We ran r²SCAN+U on Tl3Cd2NiF9 (space group #164) and found that its thallium 6s occupation number per atom is 1.9, its Tl 6s-band center vs. VBM (occupied states) is -2.08 eV, its thallium 6p occupation number per atom is 0.5, its Tl 6p-band center vs. VBM (occupied states) is -2.90 eV, its cadmium 4d occupation number per atom is 9.9 and its Cd 4d-band center vs. VBM (occupied states) is -5.65 eV.
We ran r2SCAN on BaCu2CrS4 (space group #23) and found that its barium 5p occupation number per atom is 6.0, its Ba 5p-band center vs. VBM (occupied states) is -13.06 eV, its copper 3d occupation number per atom is 9.7, its Cu 3d-band center vs. VBM (occupied states) is -2.25 eV, its chromium 3d occupation number per atom is 4.7 and its Cr 3d-band center vs. VBM (occupied states) is -3.03 eV.
We ran r2SCAN on Hf2Ti4N3S3 (space group #15) and found that its sulfur 3p occupation number per atom is 4.6 and its S 3p-band center vs. EF (occupied states) is -5.53 eV.
When Mg14NbGa (space group #38) is calculated with r2SCAN, the niobium 4d occupation number per atom is 5.0, the Nb 4d-band center vs. EF (occupied states) is -1.42 eV, the gallium 4s occupation number per atom is 1.6, the Ga 4s-band center vs. EF (occupied states) is -6.27 eV, the gallium 4p occupation number per atom is 3.4 and the Ga 4p-band center vs. EF (occupied states) is -2.58 eV.
We ran r2SCAN on ordered TiGe0.125Si0.875 (space group #2) and found that its titanium 3d occupation number per atom is 3.1, its Ti 3d-band center vs. EF (occupied states) is -1.99 eV, its germanium 4s occupation number per atom is 1.3, its Ge 4s-band center vs. EF (occupied states) is -9.76 eV, its germanium 4p occupation number per atom is 3.0 and its Ge 4p-band center vs. EF (occupied states) is -4.02 eV.
When PaHBr2 (space group #194) is calculated with r²SCAN+rVV10, the bromine 4p occupation number per atom is 5.1 and the Br 4p-band center vs. EF (occupied states) is -5.28 eV.
We ran r2SCAN on Sc2Ir2Ga (space group #71) and found that its gallium 4p occupation number per atom is 2.4 and its Ga 4p-band center vs. EF (occupied states) is -3.68 eV.
When La5GeS5 (space group #12) is calculated with r²SCAN+rVV10, the lanthanum 5d occupation number per atom is 1.9, the lanthanum 4f occupation number per atom is 0.2, the La 4f-band center vs. EF (occupied states) is -2.65 eV, the germanium 4s occupation number per atom is 1.3, the Ge 4s-band center vs. EF (occupied states) is -7.75 eV and the germanium 4p occupation number per atom is 3.0.
When ScNi2Ga (space group P63/mmc) is calculated with r2SCAN, the gallium 4p occupation number per atom is 2.6 and the Ga 4p-band center vs. EF (occupied states) is -3.16 eV.
We ran r²SCAN+rVV10 on TlAg3HfS4 (space group #215) and found that its sulfur 3p occupation number per atom is 4.7 and its S 3p-band center vs. VBM (occupied states) is -2.74 eV.
When Ba2Ag5Al5 (space group Pmmm) is calculated with r2SCAN, the barium 5p occupation number per atom is 6.0, the Ba 5p-band center vs. EF (occupied states) is -13.37 eV, the silver 4d occupation number per atom is 9.8, the Ag 4d-band center vs. EF (occupied states) is -5.26 eV, the aluminum 3p occupation number per atom is 2.6 and the Al 3p-band center vs. EF (occupied states) is -2.73 eV.
When Ag14InBi (space group #123) is calculated with r2SCAN, the silver 4d occupation number per atom is 9.9, the Ag 4d-band center vs. EF (occupied states) is -4.83 eV, the indium 5s occupation number per atom is 1.5, the In 5s-band center vs. EF (occupied states) is -5.78 eV, the indium 5p occupation number per atom is 2.6 and the In 5p-band center vs. EF (occupied states) is -3.26 eV.
We ran r2SCAN on La3Pd3Ga (space group #12) and found that its lanthanum 5d occupation number per atom is 2.1, its La 5d-band center vs. EF (occupied states) is -2.12 eV, its lanthanum 4f occupation number per atom is 0.2, its La 4f-band center vs. EF (occupied states) is -2.04 eV, its palladium 4d occupation number per atom is 9.2 and its Pd 4d-band center vs. EF (occupied states) is -3.41 eV.
We ran r²SCAN+U+rVV10 on V3OF11 (space group #4) and found that its vanadium 3d occupation number per atom is 2.7, its V 3d-band center vs. VBM (occupied states) is -4.00 eV, its oxygen 2p occupation number per atom is 4.5, its O 2p-band center vs. VBM (occupied states) is -3.14 eV, its fluorine 2p occupation number per atom is 5.5 and its F 2p-band center vs. VBM (occupied states) is -3.67 eV.
When Rh2CuSb (space group #139) is calculated with r2SCAN, the antimony 5p occupation number per atom is 3.2 and the Sb 5p-band center vs. EF (occupied states) is -5.24 eV.
When Sc6CS5 (space group C2/m) is calculated with r2SCAN, the scandium 3d occupation number per atom is 1.9, the carbon 2p occupation number per atom is 3.5, the C 2p-band center vs. EF (occupied states) is -2.97 eV, the sulfur 3p occupation number per atom is 4.8 and the S 3p-band center vs. EF (occupied states) is -5.34 eV.
We ran r2SCAN on Mg3PtAl3Si2 (space group #189) and found that its platinum 5d occupation number per atom is 9.1, its Pt 5d-band center vs. EF (occupied states) is -4.29 eV, its aluminum 3p occupation number per atom is 2.5, its Al 3p-band center vs. EF (occupied states) is -4.09 eV, its silicon 3p occupation number per atom is 3.7 and its Si 3p-band center vs. EF (occupied states) is -2.93 eV.
When Ni9ZnAs2 (space group #139) is calculated with r2SCAN, the arsenic 4p occupation number per atom is 3.8 and the As 4p-band center vs. EF (occupied states) is -5.71 eV.
We ran r2SCAN on ScCu5 (space group #191) and found that its scandium 3d occupation number per atom is 1.8, its Sc 3d-band center vs. EF (occupied states) is -2.35 eV, its copper 3d occupation number per atom is 9.8 and its Cu 3d-band center vs. EF (occupied states) is -3.27 eV.
When Cs2AlF5 (space group #31) is calculated with r2SCAN, the cesium 5p occupation number per atom is 5.9, the Cs 5p-band center vs. VBM (occupied states) is -4.99 eV, the aluminum 3p occupation number per atom is 0.5, the Al 3p-band center vs. VBM (occupied states) is -3.50 eV, the fluorine 2p occupation number per atom is 5.7 and the F 2p-band center vs. VBM (occupied states) is -1.94 eV.
When C12H14ClN4O7Re (space group #2) is calculated with r²SCAN+rVV10, the rhenium 5d occupation number per atom is 5.7, the Re 5d-band center vs. VBM (occupied states) is -2.25 eV, the carbon 2p occupation number per atom is 2.6, the C 2p-band center vs. VBM (occupied states) is -5.12 eV, the oxygen 2p occupation number per atom is 4.6 and the O 2p-band center vs. VBM (occupied states) is -4.30 eV.
We ran r2SCAN on Na6CeO5 (space group #107) and found that its cerium 5d occupation number per atom is 1.6, its Ce 5d-band center vs. VBM (occupied states) is -1.87 eV, its cerium 4f occupation number per atom is 0.9, its Ce 4f-band center vs. VBM (occupied states) is -0.75 eV, its oxygen 2p occupation number per atom is 5.1 and its O 2p-band center vs. VBM (occupied states) is -1.03 eV.
When Ba7Au2In2 (space group #65) is calculated with r2SCAN, the indium 5p occupation number per atom is 3.0 and the In 5p-band center vs. EF (occupied states) is -1.07 eV.
When RbLuCdTe3 (space group #63) is calculated with r²SCAN+rVV10, the rubidium 4p occupation number per atom is 6.0, the Rb 4p-band center vs. VBM (occupied states) is -11.32 eV, the lutetium 5d occupation number per atom is 1.9, the lutetium 4f occupation number per atom is 14, the Lu 4f-band center vs. VBM (occupied states) is -5.21 eV and the cadmium 4d occupation number per atom is 10.